{"compound": "monoclinic ZrO2", "space_group": "P2_1/c", "system": "silicon–tantalum complex (Si_Zr–Ta_Zr), in the q = +1 charge state", "method": "r2SCAN", "Bader charge on a single Zr atom at 4.5 Å from the defect centre [e]": 2.66, "Bader charge on a single Zr atom at 4.7 Å from the defect centre [e]": 2.67}